Compound	Case	Functional	Remark	⁷⁵As A-tensor principal value closest to zero [MHz]	Intermediate-magnitude principal value of the ⁷⁵As hyperfine tensor [MHz]	⁷⁵As hyperfine principal component Azz (largest in magnitude) [MHz]
GaAs	As–B complex (As_Ga–B_Ga), charge +1, spin 1/2, about Cs symmetry, nucleus: As with 1 As at 2.49 Å and 3 Ga at 2.49 Å, 4.15 Å from the atom with the most spin, mean of 2 alike	HSE06 hybrid DFT	the isotropic part lacks core polarization; in a test radical the isotropic part was over 25% off the all-electron value	7.64	8.18	89.3